* gas-phase ion-pair formation e⁻ + InCl3(py) → InCl2(py)⁺ + Cl⁻ + e⁻, py: pyridine: ωB97M-V//ωB97X-D3(BJ) (remark: not checked against measurements) reaction threshold energy from thermochemistry at 0 K 6.91 eV
* dissociative electron attachment to gas-phase H2S2 yielding SH⁻ + SH, parent molecule: disulfane: ωB97M-V//ωB97X-D3(BJ) (remark: not checked against measurements) reaction threshold energy from thermochemistry at 0 K 0.45 eV
* gas-phase dissociative electron attachment e⁻ + GaMe2(OtBu) → GaMe(OtBu)⁻ + CH3: PBE0-D3(BJ)//ωB97X-D3(BJ) (remark: not checked against measurements) reaction threshold energy from thermochemistry at 0 K 1.71 eV
* the gas-phase dissociative ionization e⁻ + AlCl2(hfac) → AlCl2⁺ + hfac + 2 e⁻, hfac: hexafluoroacetylacetonato: ωB97M-V//ωB97X-D3(BJ) (remark: not checked against measurements) reaction threshold energy from thermochemistry at 0 K 13.68 eV
* the gas-phase dissociative electron attachment e⁻ + Nb(NtBu)F2 → Nb(NtBu)F⁻ + F: r2SCAN-D4//ωB97X-D3(BJ) (remark: not checked against measurements; a ground state's spin is unsure) reaction threshold energy from thermochemistry at 0 K 5.25 eV
* gas-phase dissociative electron attachment e⁻ + RhCp(CO)(PF3) → Rh(CO)(PF3) + Cp⁻: ωB97M-V//ωB97X-D3(BJ) (remark: not checked against measurements) reaction threshold energy from thermochemistry at 0 K 2.00 eV
* the gas-phase ion-pair formation e⁻ + ZnMe(iBu) → Zn(iBu)⁺ + CH3⁻ + e⁻: r2SCAN-D4//ωB97X-D3(BJ) (remark: not checked against measurements) reaction threshold energy from thermochemistry at 0 K 9.83 eV
* gas-phase negative-ion formation process MgBr + e⁻ → Br⁻ + Mg: CCSD(T)//ωB97X-D3(BJ) (remark: not checked against measurements) reaction threshold energy from thermochemistry at 0 K -0.67 eV
* gas-phase dissociative ionization e⁻ + AlMe2(NCO) → AlMe2⁺ + NCO + 2 e⁻: B2GP-PLYP-D3(BJ)//ωB97X-D3(BJ) (remark: not checked against measurements) reaction threshold energy from thermochemistry at 0 K 11.67 eV
* gas-phase dissociative electron attachment e⁻ + tBuCOOH → (CH3)2CC(O)OH + CH3⁻, parent molecule: pivalic acid: B2GP-PLYP-D3(BJ)//ωB97X-D3(BJ) (remark: not checked against measurements) reaction threshold energy from thermochemistry at 0 K 3.28 eV
* formation of the C2H4⁺/TaF5⁻ ion pair in electron collisions with free TaF5(C2H4) molecules: r2SCAN-D4//ωB97X-D3(BJ) (remark: not checked against measurements) reaction threshold energy from thermochemistry at 0 K 9.57 eV
* the gas-phase dissociative ionization e⁻ + AlCl2(NC4H8) → AlCl(NC4H8)⁺ + Cl + 2 e⁻, ligand: pyrrolidino: PBE0-D3(BJ)//ωB97X-D3(BJ) (remark: not checked against measurements) reaction threshold energy from thermochemistry at 0 K 12.00 eV
* gas-phase dissociative ionization e⁻ + InMe2(SH) → InMe(SH) + CH3⁺ + 2 e⁻: ωB97M-V//ωB97X-D3(BJ) (remark: not checked against measurements) reaction threshold energy from thermochemistry at 0 K 12.45 eV
* gas-phase dissociative electron attachment e⁻ + WO2H(OiPr) → W(O)H(OiPr) + O⁻: PBE0-D3(BJ)//ωB97X-D3(BJ) (remark: not checked against measurements) reaction threshold energy from thermochemistry at 0 K 5.91 eV
* the gas-phase ion-pair formation e⁻ + Zn(NMe2) → Zn⁺ + NMe2⁻ + e⁻: CCSD(T)//ωB97X-D3(BJ) (remark: not checked against measurements) reaction threshold energy from thermochemistry at 0 K 9.39 eV
* the gas-phase ion-pair formation e⁻ + WSF4 → WF4⁺ + S⁻ + e⁻: B2GP-PLYP-D3(BJ)//ωB97X-D3(BJ) (remark: not checked against measurements) reaction threshold energy from thermochemistry at 0 K 12.09 eV
* gas-phase dissociative ionization e⁻ + Ru(allyl)(CO)3 → Ru(CO)3 + allyl⁺ + 2 e⁻: r2SCAN-D4//ωB97X-D3(BJ) (remark: not checked against measurements) reaction threshold energy from thermochemistry at 0 K 10.83 eV
* gas-phase electron-impact dissociative ionization SiBrI2 + e⁻ → I⁺ + SiBrI + 2e⁻: CCSD(T)//ωB97X-D3(BJ) (remark: not checked against measurements) reaction threshold energy from thermochemistry at 0 K 11.67 eV
* the gas-phase dissociative ionization e⁻ + AlMe2(NiPr2) → AlMe(NiPr2)⁺ + CH3 + 2 e⁻: PBE0-D3(BJ)//ωB97X-D3(BJ) (remark: not checked against measurements) reaction threshold energy from thermochemistry at 0 K 8.91 eV
* gas-phase dissociative ionization e⁻ + HNEt2 → CH3CH2NHCH2⁺ + CH3 + 2 e⁻, parent molecule: diethylamine: PBE0-D3(BJ)//ωB97X-D3(BJ) reaction threshold energy from thermochemistry at 0 K 9.15 eV
* gas-phase dissociative ionization e⁻ + Si(OH)2(OEt) → Si(OH)(OEt) + OH⁺ + 2 e⁻: r2SCAN-D4//ωB97X-D3(BJ) (remark: not checked against measurements) reaction threshold energy from thermochemistry at 0 K 16.57 eV
* the gas-phase ion-pair formation e⁻ + SeH(SiMe3) → SeH⁻ + SiMe3⁺ + e⁻: ωB97M-V//ωB97X-D3(BJ) (remark: not checked against measurements) reaction threshold energy from thermochemistry at 0 K 7.53 eV
* gas-phase dissociative electron attachment e⁻ + SnH2(py) → SnH(py)⁻ + H, py: pyridine: ωB97M-V//ωB97X-D3(BJ) (remark: not checked against measurements; a ground state's spin is unsure; spin-contaminated) reaction threshold energy from thermochemistry at 0 K 2.07 eV
* the gas-phase dissociative ionization e⁻ + SO2(OH) → SO2 + OH⁺ + 2 e⁻: PBE0-D3(BJ)//ωB97X-D3(BJ) (remark: not checked against measurements) reaction threshold energy from thermochemistry at 0 K 14.31 eV
* dissociative electron attachment to gas-phase MoCl(OH) forming OH⁻ and MoCl: CCSD(T)//ωB97X-D3(BJ) (remark: not checked against measurements) reaction threshold energy from thermochemistry at 0 K 2.31 eV
* reaction As(CF3)2(g) + e⁻ → As(CF3)(g) + CF3⁺(g) + 2e⁻: B2GP-PLYP-D3(BJ)//ωB97X-D3(BJ) (remark: not checked against measurements) reaction threshold energy from thermochemistry at 0 K 11.45 eV
* gas-phase electron-impact dissociative ionization Al(CF3)Cl2 + e⁻ → Cl⁺ + Al(CF3)Cl + 2e⁻: r2SCAN-D4//ωB97X-D3(BJ) (remark: not checked against measurements) reaction threshold energy from thermochemistry at 0 K 17.93 eV
* gas-phase ion-pair process e⁻ + RhH(OAc)2 → RhH(OAc)⁺ + OAc⁻ + e⁻: B2GP-PLYP-D3(BJ)//ωB97X-D3(BJ) (remark: not checked against measurements) reaction threshold energy from thermochemistry at 0 K 8.81 eV
* gas-phase dissociative ionization e⁻ + MoCl2(PMe3)2 → MoCl(PMe3)2 + Cl⁺ + 2 e⁻: r2SCAN-D4//ωB97X-D3(BJ) (remark: not checked against measurements; a ground state's spin is unsure) reaction threshold energy from thermochemistry at 0 K 17.62 eV
* gas-phase dissociative electron attachment e⁻ + Al(vinyl)Cl2 → AlCl2 + C2H3⁻: CCSD(T)//ωB97X-D3(BJ) (remark: not checked against measurements) reaction threshold energy from thermochemistry at 0 K 3.28 eV
* gas-phase dissociative ionization e⁻ + BEt3 → BEt2⁺ + C2H5 + 2 e⁻: r2SCAN-D4//ωB97X-D3(BJ) (remark: not checked against measurements) reaction threshold energy from thermochemistry at 0 K 9.85 eV
* gas-phase GaCl2⁺ production via e⁻ + GaCl2(OSiH3) → GaCl2⁺ + SiH3O + 2e⁻: ωB97M-V//ωB97X-D3(BJ) (remark: not checked against measurements) reaction threshold energy from thermochemistry at 0 K 12.47 eV